First-principles data

* DyIrAl (Pnma): r2SCAN meta-GGA volume per atom 19 A^3/atom
* BiSc$_3$S$_6$ (P2$_1$/m), (100) slab: r2SCAN+rVV10 specific surface energy 0.6 J/m²
* Gd11Al20SbO48 (F222), gap: HSE06, wavelength: 589, thickness: 500: r2SCAN with independent particles and HSE06's gap variation of the optical absorption onset with polarisation 0.41 eV, abs. coeff. (589 nm) 0.00 per μm, maximum theoretical power conversion efficiency (PCE) of a solar absorber layer 500 nm thick 0.0 %, ion-clamped dielectric constant within the independent-particle approximation (IPA) 3.52, Abbe number (ν$_d$) 46.8
* Nb$_5$Mo$_5$Si$_6$ (Cm), (001) slab: RPA, on RPBE's structures RPA adsorption energy of CO -2.19 eV
* GeIrSe (P2$_1$): HSE06 hybrid DFT computed bandgap energy 1.4 eV
* B1 LaSb, spin-restricted: r2SCAN+rVV10 ρ 6.21 g/cm³, atomisation energy per atom 5.03 eV per atom, Fermi-level density of states 0.072 per eV per atom [observed: LaSb (Fm-3m): cohesive energy 4.73 eV per atom (heats of formation)]
* BaLaAuS3 (Pnma): r2SCAN meta-GGA magnetic moment per atom 0.0 μB per atom
* Bi4SnTe7 (P-3m1): optB86b-vdW volume per atom 34 A^3/atom
* Na$_2$ReBr$_6$ (P$\bar{3}$1m), (10$\bar{1}$2) slab: r2SCAN+rVV10 specific surface energy 0.2 J/m²
* ZnMoB$_4$C$_{16}$N$_{16}$ (P$\bar{3}$m1), (0001) slab: r2SCAN+rVV10 specific surface energy 0.2 J/m²
* Ag$_2$CdSiSe$_2$S$_2$ (Pc): r2SCAN meta-GGA shear modulus G 15 GPa, modulus of elasticity 42 GPa
* HfZr$_3$ (P6$_3$/mmc), (20$\bar{2}$1) slab: the study of adsorption in HSE06 (starting from r2SCAN's structures) HSE06 adsorption energy of H -1.22 eV
* V$_{20}$Si$_4$C$_7$As (Cmm2), (011) slab: r2SCAN meta-GGA specific surface energy 2.5 J/m²
* pyrochlore Tl$_2$Pt$_2$O$_7$, spin-restricted: r2SCAN meta-GGA formation energy per atom -0.9 eV per atom
* AgPS (Pnma): derived from HSE06, and from the study of doping limits (r2SCAN, against HSE06's band edges) doping-limit window width 1.54 eV
* Sc2(SeO3)(SeO4)(TeO3) (P21/c), (100) surface: r2SCAN+rVV10 specific surface energy 0.5 J/m²